| Compound | Space group | Case | Method | Result |
|---|---|---|---|---|
| AgNbO3 | P21/c | - | r2SCAN | magnetization M 0.0 μB per atom |
| fluorapatite (Ca5(PO4)3F) | - | - | r2SCAN | hydrogenic donor ionization energy ED 133.26 meV; donor Bohr radius 6.0 Å; static dielectric constant for point-charge screening 9.8 |
| Ti12O25 | C2/m | - | r2SCAN | calculated band-gap energy 2.3 eV |
| PbY8Ta3O21 | C2 | (130) surface | r2SCAN | specific surface energy 1.2 J m-2 |